Ge dangling bond back-bonded to two Ge and one O near the HfO2/Ge(001) interface, 0.4 Å into the Ge from interface 2, the lower (001) face of Ge against HfO2, total charge 0, reaction: Ge• + H2 → Ge-H + H by HISS (remark: one path at one site in one model; the released atom ends up bonded, not free; the start is hardly a minimum; not checked against measurements) => initial-state energy relative to the isolated neutral dangling bond and gas-phase H2 0.81 eV
Si3≡C• dangling bond near the SiO2/4H-SiC polar-face interfaces, model 3, 0.8 Å into the 4H-SiC from interface 2, the C face, (000-1), of 4H-SiC against SiO2, total charge 0, reaction: C• + H2 → C-H + H by DFT-HSE06 (remark: one path at one site in one model; this method missed its lab check) => initial-state energy relative to the isolated neutral dangling bond and gas-phase H2 0.85 eV, saddle-point energy relative to the neutral dangling bond and H2 at infinite separation 0.90 eV, energy change from the isolated neutral dangling bond and gaseous H2 to the final state 0.65 eV, ΔE_rxn (separated reactants → separated products) 0.16 eV
near-interfacial Ge DB with three back bonds to Si in a stack of SiO2 on strain-relaxed (001) Si0.75Ge0.25, 0.5 Å into the Si0.75Ge0.25 from interface 2, total charge 0, reaction: Ge• + H2 → Ge-H + H by DFT-HSE06 (remark: one path at one site in one model; the released atom ends up bonded, not free; the reactants have a lower arrangement; this method missed its lab check) => initial-state energy relative to the isolated neutral dangling bond and gas-phase H2 0.79 eV
SiO2 on Si(110), Si dangling bond (backed by three Si, a centre of the Pb family) near the interface, 0.8 Å into the Si from interface 2, total charge 0, reaction: Si• + H2 → Si-H + H by RPBE (remark: one path at one site in one model; the released atom ends up bonded, not free; the same calculation in HSE06 missed its lab check) => initial-state energy relative to the isolated neutral dangling bond and gas-phase H2 0.46 eV, saddle-point energy relative to the neutral dangling bond and H2 at infinite separation 1.36 eV, energy change from the isolated neutral dangling bond and gaseous H2 to the final state 1.10 eV, ΔE_rxn (separated reactants → separated products) 1.48 eV
Si dangling bond back-bonded to two Si and one O near the HfO2/Si(001) interface, 0.4 Å into the Si from interface 1, the upper (001) face of Si against HfO2, total charge 0, reaction: Si• + H2 → Si-H + H by RPBE (remark: one path at one site in one model; the released atom ends up bonded, not free; the same calculation in HSE06 missed its lab check) => initial-state energy relative to the isolated neutral dangling bond and gas-phase H2 0.49 eV, saddle-point energy relative to the neutral dangling bond and H2 at infinite separation 1.31 eV, ΔE_rxn (separated reactants → separated products) 1.18 eV
near-interface Si dangling bond with three N back-bonds at Si3N4 on both polar faces of Al0.25Ga0.75N, 1.0 Å into the amorphous Si3N4 from interface 2, the N face, (000-1), of Al0.25Ga0.75N against Si3N4, total charge 0, reaction: Si• + H2 → Si-H + H by LC-ωPBE (remark: one path at one site in one model; not checked against measurements) => initial-state energy relative to the isolated neutral dangling bond and gas-phase H2 0.15 eV, saddle-point energy relative to the neutral dangling bond and H2 at infinite separation 0.74 eV, ΔE_rxn (separated reactants → separated products) 0.49 eV
threefold-coordinated Si atom (Si_2O≡Si•) near the interface of Al-doped HfO2/SiO2 on Si(001), 0.5 Å into the Si from interface 1, the upper (001) face of Si against SiO2, total charge 0, reaction: Si• + H2 → Si-H + H by LC-ωPBE (remark: one path at one site in one model; the same calculation in HSE06 missed its lab check) => initial-state energy relative to the isolated neutral dangling bond and gas-phase H2 0.14 eV, saddle-point energy relative to the neutral dangling bond and H2 at infinite separation 1.00 eV, energy change from the isolated neutral dangling bond and gaseous H2 to the final state 0.89 eV, ΔE_rxn (separated reactants → separated products) 0.78 eV
a Ga dangling bond (backed by three N) near the interface of SiO2 on GaN(1-100), 0.7 Å into the GaN from interface 1, total charge 0, reaction: Ga• + H2 → Ga-H + H by RPBE (remark: one path at one site in one model; not checked against measurements) => initial-state energy relative to the isolated neutral dangling bond and gas-phase H2 0.81 eV, ΔE_rxn (separated reactants → separated products) 1.58 eV
silicon dangling bond back-bonded to three silicon atoms near the interface of Al2O3 with Si(001), 0.9 Å into the Si from interface 1, the upper (001) face of Si against Al2O3, total charge 0, reaction: Si• + H2 → Si-H + H by RPBE (remark: one path at one site in one model; the bonds that change differ from those named; the released atom ends up bonded, not free; the same calculation in HSE06 missed its lab check) => initial-state energy relative to the isolated neutral dangling bond and gas-phase H2 0.68 eV, saddle-point energy relative to the neutral dangling bond and H2 at infinite separation 1.60 eV, energy change from the isolated neutral dangling bond and gaseous H2 to the final state 0.28 eV, ΔE_rxn (separated reactants → separated products) 1.69 eV
Si dangling bond back-bonded to two N and one O near the Si4O5N2/Si(001) interface, 1.9 Å into the amorphous Si4O5N2 from interface 1, total charge 0, reaction: Si• + H2 → Si-H + H by RPBE (remark: one path at one site in one model; not checked against measurements) => initial-state energy relative to the isolated neutral dangling bond and gas-phase H2 0.09 eV, saddle-point energy relative to the neutral dangling bond and H2 at infinite separation 0.86 eV, energy change from the isolated neutral dangling bond and gaseous H2 to the final state 0.80 eV, ΔE_rxn (separated reactants → separated products) 0.71 eV
Si2=N• dangling bond near the Si3N4/polar GaN interfaces, 5.5 Å into the amorphous Si3N4 from interface 1, the Ga face, (0001), of GaN against Si3N4, total charge 0, reaction: N• + H2 → N-H + H by HISS (remark: one path at one site in one model; an end point may not be fully relaxed; not checked against measurements) => initial-state energy relative to the isolated neutral dangling bond and gas-phase H2 1.08 eV, ΔE_rxn (separated reactants → separated products) -0.37 eV
Si dangling bond with two Ge back bonds and one O back bond near the interface between a HfO2/SiO2 stack and Si0.75Ge0.25(001) strained to the Si lattice constant, 0.4 Å into the Si0.75Ge0.25 from interface 4, the lower (001) face of Si0.75Ge0.25 against SiO2, total charge 0, reaction: Si• + H2 → Si-H + H by HISS (remark: one path at one site in one model; the released atom ends up bonded, not free; the same calculation in HSE06 missed its lab check) => initial-state energy relative to the isolated neutral dangling bond and gas-phase H2 -0.15 eV, saddle-point energy relative to the neutral dangling bond and H2 at infinite separation 0.84 eV, ΔE_rxn (separated reactants → separated products) 0.81 eV
Ga3≡N• dangling bond near the SiO2/polar Al0.25Ga0.75N interfaces, 1.0 Å into the Al0.25Ga0.75N from interface 2, the N face, (000-1), of Al0.25Ga0.75N against SiO2, total charge 0, reaction: N• + H2 → N-H + H by r2SCAN+rVV10 (remark: one path at one site in one model; not checked against measurements) => initial-state energy relative to the isolated neutral dangling bond and gas-phase H2 0.60 eV, saddle-point energy relative to the neutral dangling bond and H2 at infinite separation 0.97 eV, energy change from the isolated neutral dangling bond and gaseous H2 to the final state 0.10 eV, ΔE_rxn (separated reactants → separated products) 0.06 eV
Ga dangling bond (back-bonds to two As and one O) near Al2O3 on In0.5Ga0.5As(001) with a cation-terminated surface, 0.5 Å into the In0.5Ga0.5As from interface 1, the upper cation-terminated (001) face of In0.5Ga0.5As against Al2O3, total charge 0, reaction: Ga• + H2 → Ga-H + H by DFT-r2SCAN (remark: one path at one site in one model; the released atom ends up bonded, not free; not checked against measurements) => initial-state energy relative to the isolated neutral dangling bond and gas-phase H2 -0.03 eV, saddle-point energy relative to the neutral dangling bond and H2 at infinite separation 0.84 eV, ΔE_rxn (separated reactants → separated products) 1.56 eV
a Ge dangling bond (backed by two Si and one Ge) near the interface of SiO2 on relaxed Si0.5Ge0.5(001), 0.5 Å into the Si0.5Ge0.5 from interface 2, total charge 0, reaction: Ge• + H2 → Ge-H + H by HISS (remark: one path at one site in one model; the released atom ends up bonded, not free; the reactants have a lower arrangement; the same calculation in HSE06 missed its lab check) => initial-state energy relative to the isolated neutral dangling bond and gas-phase H2 0.75 eV
threefold-coordinated N with a dangling bond (bonded to three Ga) near the Al2SiO5/GaN(0001) interface, 1.0 Å into the GaN from interface 2, the N face, (000-1), of GaN against Al2SiO5, total charge 0, reaction: N• + H2 → N-H + H by DFT-r2SCAN (remark: one path at one site in one model; not checked against measurements) => initial-state energy relative to the isolated neutral dangling bond and gas-phase H2 0.13 eV, saddle-point energy relative to the neutral dangling bond and H2 at infinite separation 0.35 eV, energy change from the isolated neutral dangling bond and gaseous H2 to the final state -0.21 eV, ΔE_rxn (separated reactants → separated products) -0.14 eV
C DB backed by three Si atoms near the 4H-SiC(0001)/Al2O3 interface, 0.9 Å into the 4H-SiC from interface 2, the C face, (000-1), of 4H-SiC against Al2O3, total charge 0, reaction: C• + H2 → C-H + H by LC-ωPBE (remark: one path at one site in one model; the released atom ends up bonded, not free; the same calculation in HSE06 missed its lab check) => initial-state energy relative to the isolated neutral dangling bond and gas-phase H2 0.94 eV, saddle-point energy relative to the neutral dangling bond and H2 at infinite separation 1.03 eV, ΔE_rxn (separated reactants → separated products) 0.16 eV
Si2N2O/Si(001), Si dangling bond (backed by three Si, a centre of the Pb family) near the interface, 0.8 Å into the Si from interface 1, total charge 0, reaction: Si• + H2 → Si-H + H by DFT-r2SCAN (remark: one path at one site in one model; the released atom ends up bonded, not free; an end point may not be fully relaxed; the path dips below its start; the same calculation in HSE06 missed its lab check) => initial-state energy relative to the isolated neutral dangling bond and gas-phase H2 0.39 eV
Ge_2Si≡Ge• near SiO2 on relaxed Si0.25Ge0.75(001), 0.5 Å into the Si0.25Ge0.75 from interface 2, total charge 0, reaction: Ge• + H2 → Ge-H + H by LC-ωPBE (remark: one path at one site in one model; the released atom ends up bonded, not free; the reactants have a lower arrangement; the same calculation in HSE06 missed its lab check) => initial-state energy relative to the isolated neutral dangling bond and gas-phase H2 0.74 eV
Ge dangling bond back-bonded to two Ge and one O near the Al2O3/Ge(001) interface, 0.3 Å into the Ge from interface 2, the lower (001) face of Ge against Al2O3, total charge 0, reaction: Ge• + H2 → Ge-H + H by HISS (remark: one path at one site in one model; the released atom ends up bonded, not free; an end point may not be fully relaxed; the path dips below its start; not checked against measurements) => initial-state energy relative to the isolated neutral dangling bond and gas-phase H2 0.28 eV
•Ge≡O3 defect near the GeO2/Ge(001) interface, 3.7 Å into the amorphous GeO2 from interface 2, total charge 0, reaction: Ge• + H2 → Ge-H + H by r2SCAN+rVV10 (remark: one path at one site in one model; not checked against measurements) => initial-state energy relative to the isolated neutral dangling bond and gas-phase H2 -0.14 eV, saddle-point energy relative to the neutral dangling bond and H2 at infinite separation 1.06 eV, energy change from the isolated neutral dangling bond and gaseous H2 to the final state 0.94 eV, ΔE_rxn (separated reactants → separated products) 1.11 eV
Ga DB (As_2O back-bonded) near Al2O3/GaAs(001) with Ga termination, 0.8 Å into the GaAs from interface 1, the upper cation-terminated (001) face of GaAs against Al2O3, total charge 0, reaction: Ga• + H2 → Ga-H + H by LC-ωPBE (remark: one path at one site in one model; the released atom ends up bonded, not free; not checked against measurements) => initial-state energy relative to the isolated neutral dangling bond and gas-phase H2 0.50 eV, saddle-point energy relative to the neutral dangling bond and H2 at infinite separation 1.31 eV, energy change from the isolated neutral dangling bond and gaseous H2 to the final state 0.11 eV, ΔE_rxn (separated reactants → separated products) 1.19 eV
threefold-coordinated N with a dangling bond (bonded to three Al) near the Al2O3/Al0.25Ga0.75N(0001) interface, 1.1 Å into the Al0.25Ga0.75N from interface 2, the N face, (000-1), of Al0.25Ga0.75N against Al2O3, total charge 0, reaction: N• + H2 → N-H + H by LC-ωPBE (remark: one path at one site in one model; the start was held apart, and is no minimum; the H2 is bound to the site; the released atom ends up bonded, not free; not checked against measurements) => initial-state energy relative to the isolated neutral dangling bond and gas-phase H2 0.72 eV
a C dangling bond (backed by three C) near the interface of SiO2 on diamond(111), 0.8 Å into the diamond from interface 2, total charge 0, reaction: C• + H2 → C-H + H by LC-ωPBE (remark: one path at one site in one model; not checked against measurements) => initial-state energy relative to the isolated neutral dangling bond and gas-phase H2 0.74 eV, saddle-point energy relative to the neutral dangling bond and H2 at infinite separation 0.89 eV, energy change from the isolated neutral dangling bond and gaseous H2 to the final state 0.42 eV, ΔE_rxn (separated reactants → separated products) -0.05 eV